{"compound": "bare, unpassivated (0001) surface of the α polymorph of Al2O3", "system": "surface Al atom (bonded to 3 O, and to Cl of the adsorbate; 0.2 Å above the adsorbate-free surface's top heavy atom; one of 3 alike) beside reacted SiHCl3 (split into Cl2HSi (on Al and O) and Cl (on Al)), surface coverage 0.73 nm⁻²", "method": "PBEsol ΔSCF on r²SCAN+rVV10 geometries", "remark": "its lab check passed, but had no case like this; its calibration, in a metal, may not carry over; other products may be lower", "core-level Al 2p3/2 binding energy (from the vacuum level of the adsorbate-free surface, calibrated to one measured line) [eV]": 78.81}
{"compound": "bare NiAl (110) substrate", "system": "surface Al atom (bonded to 6 Ni and 4 Al; level with the surface's top heavy atom; one of 8 alike)", "method": "RPBE ΔSCF on r²SCAN+rVV10 geometries", "remark": "its lab check passed, but had no case like this; its calibration, in a metal, may not carry over", "core-level Al 2p3/2 binding energy (from the Fermi level, calibrated to one measured line) [eV]": 72.33}
{"compound": "bare RuAl (110) substrate", "system": "surface Al atom (bonded to 6 Ru and 4 Al, and to I and Hf of the adsorbate; 0.1 Å below the adsorbate-free surface's top heavy atom; one of 2 alike) beside intact adsorbed HfI4, surface coverage 1.00 nm⁻²", "method": "r²SCAN ΔSCF on r²SCAN+rVV10 geometries", "remark": "its lab check passed, but had no case like this; partly dissociated, with a bond stretched by over 18%; its calibration, in a metal, may not carry over", "core-level Al 2p3/2 binding energy (from the Fermi level, calibrated to one measured line) [eV]": 72.03}
{"compound": "AlN(10-10), with one F on each top Al and one H on each top N", "method": "r²SCAN ΔSCF on r²SCAN+rVV10 geometries", "remark": "its lab check passed, but had no case like this; its calibration, in a metal, may not carry over", "core-level Al 2p3/2 binding energy (interior line, about 6 Å deep, from the vacuum level, calibrated to one measured line) [eV]": 80.05}
{"compound": "α-cristobalite SiO2(101) surface with 4.9 single silanol groups per nm²", "system": "Al atom (in C4H9AlO; bonded to O and C, and to 2 O of the surface) of the adsorbed product of the step O-AlMe(OiPr)* + H → O-AlMe(OCMe2)* + H2 (earlier: AlMe2(OiPr) monomer binds at O-H and loses Me as CH4), surface coverage 0.61 nm⁻²", "method": "r²SCAN ΔSCF on r²SCAN+rVV10 geometries", "remark": "its lab check passed, but had no case like this; its calibration, in a metal, may not carry over; the product may have lower forms", "core-level Al 2p3/2 binding energy (from the vacuum level of the adsorbate-free surface, calibrated to one measured line) [eV]": 79.53}